Simulation summary

| Compound | Space group | System | Theory | Remark | Result |
|---|---|---|---|---|---|
| Zr3S4Te2 | P-3m1 | - | r2SCAN-L | - | mean density of states in a window of roughly ±0.2 eV centred on E_F 0.218 states/eV per atom |
| Sc2ZrN3 | No. 139 | - | rVV10 | - | calculated band-gap energy 0.0 eV |
| LaNi3Cu2 | No. 191 | - | DFT-PBEsol | - | mean density of states in a window of roughly ±0.2 eV centred on E_F 0.578 states/eV per atom |
| SrLaF5 | No. 15 | - | SevenNet-l3i5 (machine-learned potential) | - | formation energy from the elements -4.1 eV/atom |
| Y2LuInO | No. 123 | - | DFT-r2SCAN | - | resistivity ρ at 300 K 42 μΩ·cm |
| MgCdS2 | I41/amd | - | DFT-PBEsol | - | formation energy from the elements -1.0 eV/atom |
| ordered MgSe0.25Te0.75 | No. 6 | - | DFT-r2SCAN | - | average of the 4 shortest interatomic distances from the Mg site 2.746 Å |
| Ti2TaN3 | No. 71 | - | PET-OMat-S (machine-learned potential) | - | volume per atom 10 Å^3/atom |
| Ba2NbSnO6 | No. 225 | - | DFT-PBEsol | - | bulk modulus B_0 137 GPa |
| ordered In0.25Ga0.75As0.5Sb0.5 | No. 160 | +3% (11-20) biaxial strain, out-of-plane dimension fixed | DFT-PBEsol | - | calculated band-gap energy 0.0 eV |
| TaPdS2 | No. 187 | - | DFT-PBEsol | - | resistivity ρ at 300 K 70 μΩ·cm |
| ZrCo3B | No. 221 | - | MACE-MPA-0 (machine-learned potential) | - | VRH shear modulus G 90.85 GPa; Young's modulus E in the Hill approximation 236.6 GPa; elastic tensor component C11 389.0 GPa; elastic tensor component C12 104.7 GPa; elastic tensor component C44 66.79 GPa; ν (Hill average) 0.302 |
| Ca2HfTaN4 | P2/m | - | DFT-r2SCAN | - | mean density of states in a window of roughly ±0.2 eV centred on E_F 0.187 states/eV per atom |
| CsKHgO2 | No. 107 | - | DFT-PBEsol | doubtful | electron effective mass m* 0.86 m0 |
| aluminum tetraoxycarbide | No. 36 | uniaxially strained by +2.25% along [001], zero transverse strain | DFT-r2SCAN | without LO-TO splitting | highest Γ-point phonon frequency 900 cm-1 |
| Y2NiZnC | No. 123 | - | DFT-HSE06 | - | formation energy from the elements -0.3 eV/atom |
| silver selenide | No. 63 | - | DFT-PBEsol | without LO-TO splitting | highest Γ-point phonon frequency 228 cm-1 |
| Na2TlInF6 | No. 146 | - | r2SCAN+D4 | doubtful: it includes the strain energy of another functional's geometry | formation energy from the elements -2.7 eV/atom |
| In2Al2P3As | R3m | - | optB86b-vdW | - | calculated band-gap energy 0.7 eV |
| CuPtNiAl3 | No. 99 | - | DFT (LDA) | - | mean density of states in a window of roughly ±0.2 eV centred on E_F 0.295 states/eV per atom |
| Ti3Ni2Au3 | No. 189 | - | optPBE-vdW | - | volume per atom 16 Å^3/atom |
| Na4ZnSb2 | No. 166 | - | DFT-HSE06 | - | calculated E_g^dir 1.508 eV; m_h* (harmonic average over directions) 0.566 m0 |
| NiPt4Al5 | P4/mmm | - | DFT-r2SCAN | - | mass per unit volume 11.64 g/cm³; average nearest-neighbor distance 2.610 Å; cell length a 3.004 Å; unit-cell parameter c 15.39 Å; mean radius of the first coordination shell around the platinum site 2.751 Å |
| AlCu | No. 191 | -2.4% [1-100] uniaxial strain | DFT-r2SCAN | - | wavenumber of the lowest-lying optical phonon at the Brillouin zone centre (negative if imaginary) 72.07 cm-1 |
| TiWPtAl3 | No. 38 | - | DFT-r2SCAN | - | volume per atom 15 Å^3/atom |
| KGaSnS4 | No. 82 | biaxial ε_∥ = +0.75%, (001) plane | DFT-PBEsol | without LO-TO splitting | highest Γ-point phonon frequency 361 cm-1 |
| Y3AgAuIn | I4/mmm | - | optB86b-vdW | doubtful: it includes the strain energy of another functional's geometry | formation energy from the elements -0.6 eV/atom |
| manganese carbodiimide | No. 187 | - | DFT-PBEsol | doubtful: the gap is so narrow that the bands may be inverted | electron effective mass m* 1.59 m0 |
| ordered Hf0.5Zr0.5TaSe4 | No. 12 | - | HSE06+D3(BJ) | doubtful: it includes the strain energy of another functional's geometry | formation energy from the elements -1.2 eV/atom |
| Zr6PtSb2 | P-62m | +3.6% biaxial strain in the (11-20) plane, other dimensions held | DFT-PBEsol | without LO-TO splitting | highest Γ-point phonon frequency 204 cm-1 |
| Cs3AgBr2 | No. 139 | - | MACE-MPA-0 (machine-learned potential) | - | VRH shear modulus G 3.33 GPa; Young's modulus E in the Hill approximation 8.53 GPa; elastic tensor component C11 10.55 GPa; elastic tensor component C12 5.39 GPa; elastic tensor component C13 2.31 GPa; elastic tensor component C33 16.97 GPa |
| AlB2N3 | No. 119 | biaxial ε_∥ = +1.5%, (110) plane | PBEsol on HSE06 bands + SOC | - | μ_n (directional avg., T = 300 K) 640.4 cm2/V·s; directionally averaged electron mobility in the plane of the applied strain at T = 300 K 749.5 cm2/V·s; 300 K electron mobility, perpendicular to the plane of strain 422.4 cm2/V·s; hole mobility μ_h at 300 K (averaged over directions) 123.7 cm2/V·s; average hole mobility in the strained plane at 300 K 107.2 cm2/V·s; hole mobility perpendicular to the strained plane at 300 K 156.9 cm2/V·s |